| Formula | Space group | System | Functional | Remark | Result |
|---|---|---|---|---|---|
| Sr2HfTiO6 | P4/mmm | +1.5% biaxial strain in the (110) plane | GGA-PBEsol | doubtful | directional harmonic mean hole mass ⟨1/mh*⟩⁻¹ 1.263 m0 |
| Au3In4Sn2 | P-3m1 | +0.75% uniaxial strain along [0001] | DFT-LDA | - | electronic DOS in a window of about ±0.2 eV centered on the Fermi energy 0.371 states/eV per atom |
| S3 Se5 W4 | Cm, no. 8 | under biaxial strain of +1.5% in the (100) plane | GFN1-xTB (tight binding) | - | calculated band-gap energy 1.38 eV |
| NaCuO (sodium copper oxide) | I4/mmm, no. 139 | under biaxial strain of -1% in the (001) plane | GGA-PBEsol | - | elastic strain energy 1.385 meV/atom; average in-plane stress (tensile positive) -1.357 GPa |
| MgCdNi4O8 (magnesium cadmium nickel oxide) | F-43m, no. 216 | - | DFT-LDA | - | net spin moment 0.24 μ_B/atom |
| Li6SbBi | P-6m2 | - | GGA-PBE | - | heat of formation -0.59 eV per atom |
| Al3S4 (aluminum sulfide) | Fd-3m, no. 227 | applied [001]–[110] shear of +2.25% | GGA-PBEsol | - | electronic DOS in a window of about ±0.4 eV centered on the Fermi energy 0.231 states/eV per atom; elastic strain energy 0.835 meV/atom; shear stress σs 0.667 GPa |
| Ag2NiInF7 (silver nickel indium fluoride) | Imma, no. 74 | - | PBE+U | - | heat of formation -2.12 eV per atom |